Computed values

black As by r²SCAN -> enthalpy of formation 0.0 eV per atom; vs measured: As (yellow): formation enthalpy = 14.6 kJ/mol (298 K)
rhombohedral UTaO4 in R-3m, No. 166 by r2SCAN+U (remark: the magnetic order is undecided) -> magnetic moment per atom 0.5 μB per atom
orthorhombic W2Tc2CH in Cmcm, No. 63 by the learned potential PET-MAD, at its own relaxed structure and not DFT's -> equilibrium volume predicted by a machine-learned interatomic potential 11.62 Å^3/atom, ML-potential energy of formation for structures optimised with the same potential 0.073 eV per atom, energy relative to competing phases from a machine-learning potential at its own optimized geometries 176 meV/atom
Y12Ni3Zn4 in R3 by r2SCAN+rVV10 -> magnetic moment per atom 0.0 μB per atom
monoclinic (H3O)UO2(PO4) in P21/c, No. 14 by r2SCAN+rVV10 -> magnetic moment per atom 0.0 μB per atom
LiScZn2Ge2 in P-3m1 by r²SCAN -> bulk modulus B 76 GPa
Ac2O3 in P-3m1 by PBE -> magnetic moment per atom 0.0 μB per atom
tetragonal Cu3PS4 in I-42m, No. 121 by HSE06 -> calculated direct gap E_g^dir 2.29 eV